| formula | space group | theory | lowest ω_opt(Γ) (< 0 if imaginary) [cm⁻¹] | e-ph coupling constant | electron mean free path (EMFP) at 300 K [nm] |
|---|---|---|---|---|---|
| Ta2WN3 | Amm2 | DFT-PBEsol | 129.8 | 0.791 | 4.496 |